First-principles data

Task: estimate the vdW-DF-cx result for substitutional Al on the Zn site (Al_Zn) (site 3 of 5) in Cd1 S3 Se3 Zn5 (space group Cm) (1-in-15 replacement) (remark: doubtful: it includes the strain energy of another functional's geometry).
Answer: substitution energy 0.76 eV

Q: What does DFT-HSE06 give for substitutional In on the Al site (In_Al) (site 1 of 3) in Al3 Au1 Ni4 (space group P4/mmm) (1-in-12 replacement)?
A: The substitution energy is 1.72 eV.